vacant O site with 2 N occupying 2 adjacent O sites, near the amorphous La2O3/amorphous SiO2 interface, 1.8 Å into the a-La2O3 from interface 1 by HISS (remark: one site in one model; a metastable level in HSE06; involves a charge at which two N have bonded as N2 or its anion; the defect moves or rebonds away from this site; includes a wider rearrangement of the stack; an unsure charge correction; the same calculation in HSE06 missed its lab check) -> (+4/+3) charge transition level above the a-La2O3 VBM 3.25 eV, (+3/+2) charge transition level above the a-La2O3 VBM 3.24 eV
an O vacancy near the interface of amorphous La2O3 on amorphous HfO2, 1.3 Å into the amorphous HfO2 from interface 1, at a site bonded to 3 Hf + 1 La by TASK (remark: one site in one model; not converged with the cell's size; the same calculation in HSE06 missed its lab check) -> (0/-2) charge transition level above the a-La2O3 VBM 3.73 eV